compound & symmetry & system & functional & remark & length of the most stretched V–N bond at 57.5% tensile strain [Å] \\
\hline
vanadium(III) nitride (VN) & Fm-3m & under [111] uniaxial tensile stress & r2SCAN & in r2SCAN the structure is unstable, or nearly so, even before it's strained & 2.397 \\